Within collision-limit rate theory on r2SCAN-D4//ωB97X-D3(BJ), the vapor-phase ligand metathesis of Ir(CH2CHCH2)(CO)3 with AlCl3 giving IrCl(CO)3 and Al(CH2CHCH2)Cl2 (remark: not checked against measurements; no saddle was found, and the real rate may be far lower; one step's saddle wasn't found in DFT) is found to have a log10 of the upper-bound bimolecular rate constant in cm³/(molecule·s) at 100 °C (high-pressure limit) of -19.4, a log10 of the upper-bound bimolecular rate constant in cm³/(molecule·s) at 200 °C (high-pressure limit) of -16.9, a log10 of the upper-bound bimolecular rate constant in cm³/(molecule·s) at 300 °C (high-pressure limit) of -15.3 and a log10 of the upper-bound bimolecular rate constant in cm³/(molecule·s) at 400 °C (high-pressure limit) of -14.2. Within collision theory for hard spheres 5 Å across, the gas-phase reaction Ru(tmm)(CO)2 + SiH(OSiH3)3 → RuH(Si(OSiH3)3)(tmm)(CO)2 (second reactant: a molecular model of a hydride; surface modeled: silica; tmm: trimethylenemethane) (remark: not checked against measurements; no saddle was found, and the real rate may be far lower) is found to have a log10 of the upper-bound bimolecular rate constant in cm³/(molecule·s) at 100 °C (high-pressure limit) of -9.6, a log10 of the upper-bound bimolecular rate constant in cm³/(molecule·s) at 200 °C (high-pressure limit) of -9.6, a log10 of the upper-bound bimolecular rate constant in cm³/(molecule·s) at 300 °C (high-pressure limit) of -9.6 and a log10 of the upper-bound bimolecular rate constant in cm³/(molecule·s) at 400 °C (high-pressure limit) of -9.5. Within collision-limit rate theory on ωB97M-V//ωB97X-D3(BJ), the gas-phase ligand exchange TiI4 + AlH3 → TiHI3 + AlH2I (remark: not checked against measurements; no saddle was found, and the real rate may be far lower; a second search found a slower path, over a saddle) is found to have a log10 of the upper-bound bimolecular rate constant in cm³/(molecule·s) at 100 °C (high-pressure limit) of -9.4, a log10 of the upper-bound bimolecular rate constant in cm³/(molecule·s) at 200 °C (high-pressure limit) of -9.3, a log10 of the upper-bound bimolecular rate constant in cm³/(molecule·s) at 300 °C (high-pressure limit) of -9.3 and a log10 of the upper-bound bimolecular rate constant in cm³/(molecule·s) at 400 °C (high-pressure limit) of -9.3. the vapor-phase ligand metathesis of RuF5 with BH3 giving RuHF4 and BH2F was studied in collision theory for hard spheres 5 Å across (remark: not checked against measurements; no saddle was found, and the real rate may be far lower), where its log10 of the upper-bound bimolecular rate constant in cm³/(molecule·s) at 100 °C (high-pressure limit) equals -9.2, its log10 of the upper-bound bimolecular rate constant in cm³/(molecule·s) at 200 °C (high-pressure limit) equals -9.2, its log10 of the upper-bound bimolecular rate constant in cm³/(molecule·s) at 300 °C (high-pressure limit) equals -9.1 and its log10 of the upper-bound bimolecular rate constant in cm³/(molecule·s) at 400 °C (high-pressure limit) equals -9.1. Within collision theory for hard spheres 5 Å across, the vapor-phase oxidative addition (OA) step Ru(CH2CHCHCH2)(CO)2 + HI → RuH(CH2CHCHCH2)I(CO)2 (remark: not checked against measurements; no saddle was found, and the real rate may be far lower; may be far slower at low pressure) is found to have a log10 of the upper-bound bimolecular rate constant in cm³/(molecule·s) at 100 °C (high-pressure limit) of -9.6, a log10 of the upper-bound bimolecular rate constant in cm³/(molecule·s) at 200 °C (high-pressure limit) of -9.6, a log10 of the upper-bound bimolecular rate constant in cm³/(molecule·s) at 300 °C (high-pressure limit) of -9.5 and a log10 of the upper-bound bimolecular rate constant in cm³/(molecule·s) at 400 °C (high-pressure limit) of -9.5. Within collision-limit rate theory on ωB97M-V//ωB97X-D3(BJ), the gas-phase ligand exchange Ti(N(CH3)2)4 + AlH(CH3)2 → TiH(N(CH3)2)3 + Al(N(CH3)2)(CH3)2 (remark: not checked against measurements; no saddle was found, and the real rate may be far lower) is found to have a log10 of the upper-bound bimolecular rate constant in cm³/(molecule·s) at 100 °C (high-pressure limit) of -9.7, a log10 of the upper-bound bimolecular rate constant in cm³/(molecule·s) at 200 °C (high-pressure limit) of -9.7, a log10 of the upper-bound bimolecular rate constant in cm³/(molecule·s) at 300 °C (high-pressure limit) of -9.6 and a log10 of the upper-bound bimolecular rate constant in cm³/(molecule·s) at 400 °C (high-pressure limit) of -9.6. Within collision-limit rate theory on PBE0-D3(BJ)//ωB97X-D3(BJ), the gas-phase ligand exchange HfF4 + Al(CH3)2Cl → HfClF3 + Al(CH3)2F (remark: not checked against measurements; no saddle was found, and the real rate may be far lower; the pair may be trapped as a complex) is found to have a log10 of the upper-bound bimolecular rate constant in cm³/(molecule·s) at 100 °C (high-pressure limit) of -9.6, a log10 of the upper-bound bimolecular rate constant in cm³/(molecule·s) at 200 °C (high-pressure limit) of -9.6, a log10 of the upper-bound bimolecular rate constant in cm³/(molecule·s) at 300 °C (high-pressure limit) of -9.6 and a log10 of the upper-bound bimolecular rate constant in cm³/(molecule·s) at 400 °C (high-pressure limit) of -9.5. Within collision-limit rate theory on r2SCAN-D4//ωB97X-D3(BJ), the vapor-phase ligand metathesis of YCl3 with BH3 giving YHCl2 and BH2Cl (remark: not checked against measurements; no saddle was found, and the real rate may be far lower; the pair may be trapped as a complex) is found to have a log10 of the upper-bound bimolecular rate constant in cm³/(molecule·s) at 100 °C (high-pressure limit) of -26.7, a log10 of the upper-bound bimolecular rate constant in cm³/(molecule·s) at 200 °C (high-pressure limit) of -22.7, a log10 of the upper-bound bimolecular rate constant in cm³/(molecule·s) at 300 °C (high-pressure limit) of -20.0 and a log10 of the upper-bound bimolecular rate constant in cm³/(molecule·s) at 400 °C (high-pressure limit) of -18.1. the gas-phase protolysis Cu(Me-amd) + CH3OH → Cu(CH3O) + HMe-amd (HMe-amd: N,N'-dimethylacetamidine, Me-amd: N,N'-dimethylacetamidinate) was studied in collision-limit rate theory on CCSD(T)//ωB97X-D3(BJ) (remark: the same calculation in ωB97M-V missed its lab check on rates; no saddle was found, and the real rate may be far lower; the pair may be trapped as a complex), where its log10 of the upper-bound bimolecular rate constant in cm³/(molecule·s) at 100 °C (high-pressure limit) equals -18.0, its log10 of the upper-bound bimolecular rate constant in cm³/(molecule·s) at 200 °C (high-pressure limit) equals -16.0, its log10 of the upper-bound bimolecular rate constant in cm³/(molecule·s) at 300 °C (high-pressure limit) equals -14.6 and its log10 of the upper-bound bimolecular rate constant in cm³/(molecule·s) at 400 °C (high-pressure limit) equals -13.7. the vapor-phase ligand metathesis of IrCl(CO)3 with AlH(CH3)2 giving IrH(CO)3 and Al(CH3)2Cl was studied in collision theory for hard spheres 5 Å across (remark: not checked against measurements; no saddle was found, and the real rate may be far lower), where its log10 of the upper-bound bimolecular rate constant in cm³/(molecule·s) at 100 °C (high-pressure limit) equals -9.5, its log10 of the upper-bound bimolecular rate constant in cm³/(molecule·s) at 200 °C (high-pressure limit) equals -9.4, its log10 of the upper-bound bimolecular rate constant in cm³/(molecule·s) at 300 °C (high-pressure limit) equals -9.4 and its log10 of the upper-bound bimolecular rate constant in cm³/(molecule·s) at 400 °C (high-pressure limit) equals -9.4. Within collision-limit rate theory on ωB97M-V//ωB97X-D3(BJ), the gas-phase conversion of CuCl to Cu(CH3O) via protonolysis by CH3OH with release of HCl (remark: this method missed its lab check on rates; no saddle was found, and the real rate may be far lower; the pair may be trapped as a complex) is found to have a log10 of the upper-bound bimolecular rate constant in cm³/(molecule·s) at 100 °C (high-pressure limit) of -27.8, a log10 of the upper-bound bimolecular rate constant in cm³/(molecule·s) at 200 °C (high-pressure limit) of -23.9, a log10 of the upper-bound bimolecular rate constant in cm³/(molecule·s) at 300 °C (high-pressure limit) of -21.3 and a log10 of the upper-bound bimolecular rate constant in cm³/(molecule·s) at 400 °C (high-pressure limit) of -19.5. the vapor-phase ligand metathesis of HfF4 with BH3 giving HfHF3 and BH2F was studied in collision-limit rate theory on r2SCAN-D4//ωB97X-D3(BJ) (remark: not checked against measurements; no saddle was found, and the real rate may be far lower), where its log10 of the upper-bound bimolecular rate constant in cm³/(molecule·s) at 100 °C (high-pressure limit) equals -17.8, its log10 of the upper-bound bimolecular rate constant in cm³/(molecule·s) at 200 °C (high-pressure limit) equals -15.7, its log10 of the upper-bound bimolecular rate constant in cm³/(molecule·s) at 300 °C (high-pressure limit) equals -14.4 and its log10 of the upper-bound bimolecular rate constant in cm³/(molecule·s) at 400 °C (high-pressure limit) equals -13.4. Within collision-limit rate theory on r2SCAN-D4//ωB97X-D3(BJ), the gas-phase reaction Al(CH3CH(CH3)O)(CH3)2 + B(OH)(OSiH3)2 → Al(OB(OSiH3)2)(CH3)2 + CH3CH(CH3)OH (second reactant: a molecular model of boron's hydroxyl; surface modeled: silica) (remark: not checked against measurements; no saddle was found, and the real rate may be far lower; the pair has a much lower bound form, so the molecule may stay on the site instead; the new group bends back onto the metal, which a surface may not allow) is found to have a log10 of the upper-bound bimolecular rate constant in cm³/(molecule·s) at 100 °C (high-pressure limit) of -9.6, a log10 of the upper-bound bimolecular rate constant in cm³/(molecule·s) at 200 °C (high-pressure limit) of -9.5, a log10 of the upper-bound bimolecular rate constant in cm³/(molecule·s) at 300 °C (high-pressure limit) of -9.5 and a log10 of the upper-bound bimolecular rate constant in cm³/(molecule·s) at 400 °C (high-pressure limit) of -9.5. the vapor-phase ligand metathesis of ScBr3 with Zn(C2H5)2 giving Sc(C2H5)Br2 and Zn(C2H5)Br was studied in collision-limit rate theory on r2SCAN-D4//ωB97X-D3(BJ) (remark: not checked against measurements; no saddle was found, and the real rate may be far lower), where its log10 of the upper-bound bimolecular rate constant in cm³/(molecule·s) at 100 °C (high-pressure limit) equals -11.7, its log10 of the upper-bound bimolecular rate constant in cm³/(molecule·s) at 200 °C (high-pressure limit) equals -11.1, its log10 of the upper-bound bimolecular rate constant in cm³/(molecule·s) at 300 °C (high-pressure limit) equals -10.7 and its log10 of the upper-bound bimolecular rate constant in cm³/(molecule·s) at 400 °C (high-pressure limit) equals -10.4. the vapor-phase ligand metathesis of NbF5 with Al(CH3)2Cl giving NbClF4 and Al(CH3)2F was studied in collision-limit rate theory on PW6B95-D3(BJ)//ωB97X-D3(BJ) (remark: not checked against measurements; no saddle was found, and the real rate may be far lower; the pair may be trapped as a complex), where its log10 of the upper-bound bimolecular rate constant in cm³/(molecule·s) at 100 °C (high-pressure limit) equals -9.7, its log10 of the upper-bound bimolecular rate constant in cm³/(molecule·s) at 200 °C (high-pressure limit) equals -9.7, its log10 of the upper-bound bimolecular rate constant in cm³/(molecule·s) at 300 °C (high-pressure limit) equals -9.6 and its log10 of the upper-bound bimolecular rate constant in cm³/(molecule·s) at 400 °C (high-pressure limit) equals -9.6. Within collision-limit rate theory on PBE0-D3(BJ)//ωB97X-D3(BJ), the vapor-phase ligand metathesis of TaF5 with AlI3 giving TaF4I and AlFI2 (remark: not checked against measurements; no saddle was found, and the real rate may be far lower) is found to have a log10 of the upper-bound bimolecular rate constant in cm³/(molecule·s) at 100 °C (high-pressure limit) of -11.3, a log10 of the upper-bound bimolecular rate constant in cm³/(molecule·s) at 200 °C (high-pressure limit) of -10.7, a log10 of the upper-bound bimolecular rate constant in cm³/(molecule·s) at 300 °C (high-pressure limit) of -10.4 and a log10 of the upper-bound bimolecular rate constant in cm³/(molecule·s) at 400 °C (high-pressure limit) of -10.1. Within collision-limit rate theory on CCSD(T)//ωB97X-D3(BJ), the gas-phase conversion of RhCl(CO)2 to Rh(CH3O)(CO)2 via protonolysis by CH3OH with release of HCl (remark: the same calculation in ωB97M-V missed its lab check on rates; no saddle was found, and the real rate may be far lower) is found to have a log10 of the upper-bound bimolecular rate constant in cm³/(molecule·s) at 100 °C (high-pressure limit) of -20.4, a log10 of the upper-bound bimolecular rate constant in cm³/(molecule·s) at 200 °C (high-pressure limit) of -18.2, a log10 of the upper-bound bimolecular rate constant in cm³/(molecule·s) at 300 °C (high-pressure limit) of -16.7 and a log10 of the upper-bound bimolecular rate constant in cm³/(molecule·s) at 400 °C (high-pressure limit) of -15.7. Within collision theory for hard spheres 5 Å across, the gas-phase reaction Al(CH3)3 + Si(O)(OSiH3)3 → Al(CH2)(CH3)2 + Si(OH)(OSiH3)3 (second reactant: a molecular model of a non-bridging oxygen, which is an Si-O radical; surface modeled: silica) (remark: not checked against measurements; no saddle was found, and the real rate may be far lower; the pair has a much lower bound form, so the molecule may stay on the site instead; the pair may be trapped as a complex) is found to have a log10 of the upper-bound bimolecular rate constant in cm³/(molecule·s) at 100 °C (high-pressure limit) of -9.5, a log10 of the upper-bound bimolecular rate constant in cm³/(molecule·s) at 200 °C (high-pressure limit) of -9.5, a log10 of the upper-bound bimolecular rate constant in cm³/(molecule·s) at 300 °C (high-pressure limit) of -9.4 and a log10 of the upper-bound bimolecular rate constant in cm³/(molecule·s) at 400 °C (high-pressure limit) of -9.4. the gas-phase protolysis WOF4 + HCOOH → WO(HCOO)F3 + HF was studied in collision-limit rate theory on r2SCAN-D4//ωB97X-D3(BJ) (remark: the same calculation in ωB97M-V missed its lab check on rates; no saddle was found, and the real rate may be far lower), where its log10 of the upper-bound bimolecular rate constant in cm³/(molecule·s) at 100 °C (high-pressure limit) equals -13.5, its log10 of the upper-bound bimolecular rate constant in cm³/(molecule·s) at 200 °C (high-pressure limit) equals -12.8, its log10 of the upper-bound bimolecular rate constant in cm³/(molecule·s) at 300 °C (high-pressure limit) equals -12.3 and its log10 of the upper-bound bimolecular rate constant in cm³/(molecule·s) at 400 °C (high-pressure limit) equals -11.9. Within collision theory for hard spheres 5 Å across, the gas-phase abstraction Ru(CH3)Cp(CO)2 + OH → Ru(CH2)Cp(CO)2 + H2O (remark: not checked against measurements; no saddle was found, and the real rate may be far lower) is found to have a log10 of the upper-bound bimolecular rate constant in cm³/(molecule·s) at 100 °C (high-pressure limit) of -9.3, a log10 of the upper-bound bimolecular rate constant in cm³/(molecule·s) at 200 °C (high-pressure limit) of -9.2, a log10 of the upper-bound bimolecular rate constant in cm³/(molecule·s) at 300 °C (high-pressure limit) of -9.2 and a log10 of the upper-bound bimolecular rate constant in cm³/(molecule·s) at 400 °C (high-pressure limit) of -9.1. the vapor-phase ligand metathesis of Al(CH3)3 with BH3 giving AlH(CH3)2 and BH2CH3 was studied in collision theory for hard spheres 5 Å across (remark: not checked against measurements; no saddle was found, and the real rate may be far lower; the pair may be trapped as a complex), where its log10 of the upper-bound bimolecular rate constant in cm³/(molecule·s) at 100 °C (high-pressure limit) equals -9.2, its log10 of the upper-bound bimolecular rate constant in cm³/(molecule·s) at 200 °C (high-pressure limit) equals -9.1, its log10 of the upper-bound bimolecular rate constant in cm³/(molecule·s) at 300 °C (high-pressure limit) equals -9.1 and its log10 of the upper-bound bimolecular rate constant in cm³/(molecule·s) at 400 °C (high-pressure limit) equals -9.1. the vapor-phase ligand metathesis of Ti(CH3)Cl3 with Al(CH3)3 giving Ti(CH3)2Cl2 and Al(CH3)2Cl was studied in collision-limit rate theory on PBE0-D3(BJ)//ωB97X-D3(BJ) (remark: not checked against measurements; no saddle was found, and the real rate may be far lower; a second search found a slower path, over a saddle), where its log10 of the upper-bound bimolecular rate constant in cm³/(molecule·s) at 100 °C (high-pressure limit) equals -9.7, its log10 of the upper-bound bimolecular rate constant in cm³/(molecule·s) at 200 °C (high-pressure limit) equals -9.6, its log10 of the upper-bound bimolecular rate constant in cm³/(molecule·s) at 300 °C (high-pressure limit) equals -9.5 and its log10 of the upper-bound bimolecular rate constant in cm³/(molecule·s) at 400 °C (high-pressure limit) equals -9.5. the gas-phase oxidative addition Ir(MeCp) + H2 → IrH2(MeCp) was studied in collision theory for hard spheres 5 Å across (remark: not checked against measurements; no saddle was found, and the real rate may be far lower; needs a change of spin, so may be far slower; may be far slower at low pressure), where its upper limit on log10 of the high-pressure limiting rate coefficient in cm³ molecule⁻¹ s⁻¹ for the singlet channel at 100 °C equals -8.8, its upper limit on log10 of the high-pressure limiting rate coefficient in cm³ molecule⁻¹ s⁻¹ for the singlet channel at 200 °C equals -8.8, its upper limit on log10 of the high-pressure limiting rate coefficient in cm³ molecule⁻¹ s⁻¹ for the singlet channel at 300 °C equals -8.7 and its upper limit on log10 of the high-pressure limiting rate coefficient in cm³ molecule⁻¹ s⁻¹ for the singlet channel at 400 °C equals -8.7. the gas-phase protolysis Ir(acac)(cod) + CH3OH → Ir(CH3O)(cod) + Hacac (Hacac: acetylacetone (enol), acac: acetylacetonate, cod: 1,5-cyclooctadiene) was studied in collision-limit rate theory on r2SCAN-D4//ωB97X-D3(BJ) (remark: the same calculation in ωB97M-V missed its lab check on rates; no saddle was found, and the real rate may be far lower), where its log10 of the upper-bound bimolecular rate constant in cm³/(molecule·s) at 100 °C (high-pressure limit) equals -27.7, its log10 of the upper-bound bimolecular rate constant in cm³/(molecule·s) at 200 °C (high-pressure limit) equals -23.4, its log10 of the upper-bound bimolecular rate constant in cm³/(molecule·s) at 300 °C (high-pressure limit) equals -20.6 and its log10 of the upper-bound bimolecular rate constant in cm³/(molecule·s) at 400 °C (high-pressure limit) equals -18.6. Within collision theory for hard spheres 5 Å across, the gas-phase insertion SiH3N(CH3)2 + SiH2 → CH3N(CH3)SiH2SiH3 (remark: not checked against measurements; no saddle was found, and the real rate may be far lower; may be far slower at low pressure) is found to have a log10 of the upper-bound bimolecular rate constant in cm³/(molecule·s) at 100 °C (high-pressure limit) of -9.3, a log10 of the upper-bound bimolecular rate constant in cm³/(molecule·s) at 200 °C (high-pressure limit) of -9.3, a log10 of the upper-bound bimolecular rate constant in cm³/(molecule·s) at 300 °C (high-pressure limit) of -9.2 and a log10 of the upper-bound bimolecular rate constant in cm³/(molecule·s) at 400 °C (high-pressure limit) of -9.2. Within collision-limit rate theory on PW6B95-D3(BJ)//ωB97X-D3(BJ), the gas-phase ligand exchange CuI + Zn(C2H5)2 → Cu(C2H5) + Zn(C2H5)I (remark: not checked against measurements; no saddle was found, and the real rate may be far lower) is found to have a log10 of the upper-bound bimolecular rate constant in cm³/(molecule·s) at 100 °C (high-pressure limit) of -9.8, a log10 of the upper-bound bimolecular rate constant in cm³/(molecule·s) at 200 °C (high-pressure limit) of -9.7, a log10 of the upper-bound bimolecular rate constant in cm³/(molecule·s) at 300 °C (high-pressure limit) of -9.7 and a log10 of the upper-bound bimolecular rate constant in cm³/(molecule·s) at 400 °C (high-pressure limit) of -9.6. the gas-phase conversion of CoCl2 to CoClI via protonolysis by HI with release of HCl was studied in collision-limit rate theory on PW6B95-D3(BJ)//ωB97X-D3(BJ) (remark: the same calculation in ωB97M-V missed its lab check on rates; no saddle was found, and the real rate may be far lower), where its log10 of the upper-bound bimolecular rate constant in cm³/(molecule·s) at 100 °C (high-pressure limit) equals -9.6, its log10 of the upper-bound bimolecular rate constant in cm³/(molecule·s) at 200 °C (high-pressure limit) equals -9.5, its log10 of the upper-bound bimolecular rate constant in cm³/(molecule·s) at 300 °C (high-pressure limit) equals -9.5 and its log10 of the upper-bound bimolecular rate constant in cm³/(molecule·s) at 400 °C (high-pressure limit) equals -9.4. Within collision theory for hard spheres 5 Å across, the gas-phase reaction Hf(CH3)2Cp2 + Si(O)(OSiH3)2 → Hf(OSi(CH3)(OSiH3)2)(CH3)Cp2 (second reactant: a molecular model of a silanone, which is an Si=O; surface modeled: silica) (remark: not checked against measurements; no saddle was found, and the real rate may be far lower) is found to have a log10 of the upper-bound bimolecular rate constant in cm³/(molecule·s) at 100 °C (high-pressure limit) of -9.7, a log10 of the upper-bound bimolecular rate constant in cm³/(molecule·s) at 200 °C (high-pressure limit) of -9.6, a log10 of the upper-bound bimolecular rate constant in cm³/(molecule·s) at 300 °C (high-pressure limit) of -9.6 and a log10 of the upper-bound bimolecular rate constant in cm³/(molecule·s) at 400 °C (high-pressure limit) of -9.5. Within collision-limit rate theory on PBE0-D3(BJ)//ωB97X-D3(BJ), the gas-phase abstraction SiH2I2 + CH3 → SiH2I + CH3I (remark: no saddle was found, and the real rate may be far lower; a second search found a slower path, over a saddle) is found to have a log10 of the upper-bound bimolecular rate constant in cm³/(molecule·s) at 100 °C (high-pressure limit) of -17.6, a log10 of the upper-bound bimolecular rate constant in cm³/(molecule·s) at 200 °C (high-pressure limit) of -15.7, a log10 of the upper-bound bimolecular rate constant in cm³/(molecule·s) at 300 °C (high-pressure limit) of -14.5 and a log10 of the upper-bound bimolecular rate constant in cm³/(molecule·s) at 400 °C (high-pressure limit) of -13.6. Within collision-limit rate theory on PW6B95-D3(BJ)//ωB97X-D3(BJ), the gas-phase oxidative addition Co(CH2CHCH2)(CO)2 + SiH2Cl2 → CoH(CH2CHCH2)(SiHCl2)(CO)2 (remark: the same calculation in ωB97M-V missed its lab check on rates; no saddle was found, and the real rate may be far lower; a species has a lower, rearranged form; may be far slower at low pressure; the bond is only partly broken in the product) is found to have a log10 of the upper-bound bimolecular rate constant in cm³/(molecule·s) at 100 °C (high-pressure limit) of -10.5, a log10 of the upper-bound bimolecular rate constant in cm³/(molecule·s) at 200 °C (high-pressure limit) of -11.5, a log10 of the upper-bound bimolecular rate constant in cm³/(molecule·s) at 300 °C (high-pressure limit) of -12.1 and a log10 of the upper-bound bimolecular rate constant in cm³/(molecule·s) at 400 °C (high-pressure limit) of -12.5. the vapor-phase ligand metathesis of Al(CH3)2Cl with Zn(C2H5)2 giving Al(C2H5)(CH3)2 and Zn(C2H5)Cl was studied in collision-limit rate theory on CCSD(T)//ωB97X-D3(BJ) (remark: not checked against measurements; no saddle was found, and the real rate may be far lower), where its log10 of the upper-bound bimolecular rate constant in cm³/(molecule·s) at 100 °C (high-pressure limit) equals -11.9, its log10 of the upper-bound bimolecular rate constant in cm³/(molecule·s) at 200 °C (high-pressure limit) equals -11.3, its log10 of the upper-bound bimolecular rate constant in cm³/(molecule·s) at 300 °C (high-pressure limit) equals -11.0 and its log10 of the upper-bound bimolecular rate constant in cm³/(molecule·s) at 400 °C (high-pressure limit) equals -10.7. Within collision theory for hard spheres 5 Å across, the gas-phase reaction Hf(CH3O)3Cp + Si(O)(OSiH3)2 → Hf(OSi(OCH3)(OSiH3)2)(CH3O)2Cp (second reactant: a molecular model of a silanone, which is an Si=O; surface modeled: silica) (remark: not checked against measurements; no saddle was found, and the real rate may be far lower) is found to have a log10 of the upper-bound bimolecular rate constant in cm³/(molecule·s) at 100 °C (high-pressure limit) of -9.7, a log10 of the upper-bound bimolecular rate constant in cm³/(molecule·s) at 200 °C (high-pressure limit) of -9.6, a log10 of the upper-bound bimolecular rate constant in cm³/(molecule·s) at 300 °C (high-pressure limit) of -9.6 and a log10 of the upper-bound bimolecular rate constant in cm³/(molecule·s) at 400 °C (high-pressure limit) of -9.5.